H2O adsorbed on the Ru(0001) surface with 1.9 preadsorbed Cp ligands per nm², 1.59 nm² cell | rev-vdW-DF2 (remark: this method missed its lab check on clean surfaces) | adsorption energy (negative if bound): -0.51 eV
WF6 adsorbed on fluorinated α-Al2O3(1-102) with 8.2 terminal F and 8.2 bridging F per nm², coverage 0.82 per nm², intact | ωB97M-V//r2SCAN+rVV10 (remark: not checked against measurements; the surface is metastable, as it has a lower form; a bond of the surface opens) | adsorption energy (negative if bound): -0.96 eV
cyclo-CH(CH2CH3)CH2CH2CH2CH2 adsorbed on Ir(100) | rev-vdW-DF2 (remark: this method missed its lab check) | adsorption energy (negative if bound): -0.92 eV | formation energy (against CH4(g) and H2(g)): 3.71 eV
H2O2 adsorbed on the (111) surface of Rh precovered with 2.5 Me-amd per nm², 1.57 nm² cell, Me-amd: N,N'-dimethylacetamidinate | rev-vdW-DF2 (remark: this method missed its lab check on clean surfaces) | adsorption energy (negative if bound): -0.85 eV
AlCl3 on Al/Co-terminated CoAl(110) with 6.6 preadsorbed CO per nm², 0.91 nm² cell | rev-vdW-DF2 (remark: this method missed its lab check on clean surfaces; the layer rearranges into a higher form than its reference, and a lower one may exist) | adsorption energy (negative if bound): -1.36 eV
SiH3(NMe2) adsorbed on α-cristobalite SiO2(101) with 4.9 NH2 per nm², coverage 0.61 per nm², intact | rev-vdW-DF2//r2SCAN+rVV10 (remark: not checked against measurements; the surface is metastable, as it has a lower form) | adsorption energy (negative if bound): -0.46 eV
SiCl4 adsorbed on Ru/Si-terminated CsCl-type RuSi(110) precovered with 14.4 Si per nm², 0.97 nm² cell | r2SCAN+rVV10//rev-vdW-DF2 (remark: the same calculation in rev-vdW-DF2 missed its lab check on clean surfaces) | adsorption energy (negative if bound): -0.44 eV | change in adsorption energy from the clean surface (positive if weaker): 0.08 eV
MoO2Cl2 adsorbate on a fluorinated wz-ZnO(0001) slab with 5.6 bridging F per nm², coverage 0.92 per nm², intact | r2SCAN+rVV10 (remark: not checked against measurements; the slab has an unscreened polarization field; a bond of the surface opens) | adsorption energy (negative if bound): -2.19 eV
Sc(Me-amd)3 adsorbed on Sc/Si-terminated ScSi(010) (axes c < a < b), Me-amd: N,N'-dimethylacetamidinate | optB88-vdW//rev-vdW-DF2 (remark: the same calculation in rev-vdW-DF2 missed its lab check) | adsorption energy (negative if bound): -4.31 eV | formation energy (against Sc(s), CH4(g), NH3(g) and H2(g)): 5.16 eV
adsorbed SiHCl3 on the Si-terminated tetragonal-phase WSi2(112) slab with a preadsorbed CH3 coverage of 4.8 nm⁻², 1.24 nm² cell | RPBE//rev-vdW-DF2 (remark: the same calculation in rev-vdW-DF2 missed its lab check on clean surfaces) | adsorption energy (negative if bound): 0.19 eV | change in adsorption energy from the clean surface (positive if weaker): -0.04 eV
Al(CH3)2Cl adsorbed on Al-terminated Al3Ta(110) precovered with 8.6 CH3O per nm², 1.4 nm² cell | optB88-vdW//rev-vdW-DF2 (remark: the same calculation in rev-vdW-DF2 missed its lab check on clean surfaces; an adsorbed state may be short-lived; the layer has a lower arrangement that the search missed) | adsorption energy (negative if bound): -0.63 eV
SiMe4 adsorbed on amorphous HfO2 with 6.7 F per nm², coverage 0.84 per nm², intact | RPBE-D3//r2SCAN+rVV10 (remark: not checked against measurements; one small patch, and a learned potential made the glass; the surface is metastable, as it has a lower form) | adsorption energy (negative if bound): -0.65 eV
GaEt3 adsorbed on bare In0.5Ga0.5As(110), coverage 0.69 per nm², intact | ωB97M-V//r2SCAN+rVV10 (remark: the same calculation in r2SCAN+rVV10 missed its lab check; the alloy is an ordered stand-in) | adsorption energy (negative if bound): -1.37 eV
Al(CH3)3 adsorbed on Mo(321) with an I precoverage of 5.4 nm⁻², 1.11 nm² cell | RPBE//rev-vdW-DF2 (remark: the same calculation in rev-vdW-DF2 missed its lab check on clean surfaces; the layer rearranges into a higher form than its reference, and a lower one may exist; an adsorbed state may be short-lived) | adsorption energy (negative if bound): 1.36 eV | change in adsorption energy from the clean surface (positive if weaker): 2.65 eV
acetylacetone (enol) adsorbed on Ge(110), with one H on each top Ge atom, coverage 0.74 per nm², intact | r2SCAN+rVV10 (remark: not checked against measurements) | adsorption energy (negative if bound): -0.41 eV
NF3 adsorbed on fluorinated rutile SnO2(110) with 4.7 terminal and 4.7 bridging F per nm², coverage 0.78 per nm², intact | rev-vdW-DF2//r2SCAN+rVV10 (remark: not checked against measurements; depends on the slab's thickness) | adsorption energy (negative if bound): -0.16 eV
AlH2Cl adsorbed on Al-terminated D023-ZrAl3(110) | optB88-vdW//rev-vdW-DF2 (remark: the same calculation in rev-vdW-DF2 missed its lab check) | adsorption energy (negative if bound): -2.09 eV | formation energy (against Al(s), HCl(g) and H2(g)): -2.48 eV
W(CO)6 adsorbed on bare GaN(10-10), coverage 1.01 per nm², intact | RPBE-D3//r2SCAN+rVV10 (remark: not checked against measurements; at best metastable, as a reacted form is lower in r2SCAN+rVV10) | adsorption energy (negative if bound): -1.50 eV
TaCl5 adsorbed on the Si-terminated TaSi2(10-12) surface precovered with 11.8 Si atoms/nm², 1.53 nm² cell | rev-vdW-DF2 (remark: this method missed its lab check on clean surfaces; a ligand has nearly left the adsorbed molecule) | adsorption energy (negative if bound): -1.25 eV
ZrCp2Cl2 adsorbed on Si-terminated ZrSi2(021) (axes c < a < b) | RPBE//rev-vdW-DF2 (remark: the same calculation in rev-vdW-DF2 missed its lab check) | adsorption energy (negative if bound): 0.76 eV | formation energy (against Zr(s), CH4(g), HCl(g) and H2(g)): 9.03 eV
SiMe3(NMe2) adsorbed on bare InAs(110), coverage 0.64 per nm², intact | rev-vdW-DF2//r2SCAN+rVV10 (remark: the same calculation in r2SCAN+rVV10 missed its lab check) | adsorption energy (negative if bound): -0.87 eV
AlEt3 adsorbed on fluorinated rutile TiO2(110), with 5.2 terminal F and 5.2 bridging F per nm², coverage 0.87 per nm², intact | r2SCAN+rVV10 (remark: not checked against measurements; the gap nearly closes, so it's sensitive to the cell and method; depends on the slab's thickness; counts from the monomer, though the vapour can be largely dimers; the surface is metastable, as it has a lower form; at best metastable, as a reacted form is lower in r2SCAN+rVV10) | adsorption energy (negative if bound): -0.76 eV
CH3F/RuAl(110) with mixed Al/Ru termination | r2SCAN+rVV10//rev-vdW-DF2 (remark: the same calculation in rev-vdW-DF2 missed its lab check; the slab's lower magnetic state isn't used) | adsorption energy (negative if bound): -0.38 eV | formation energy (against CH4(g), HF(g) and H2(g)): 0.82 eV
Si2H6 adsorbed on bare bixbyite-structured In2O3(111), coverage 0.56 per nm², intact | HSE06-D3//r2SCAN+rVV10 (remark: not checked against measurements; at best metastable, as a reacted form is lower in r2SCAN+rVV10) | adsorption energy (negative if bound): -0.81 eV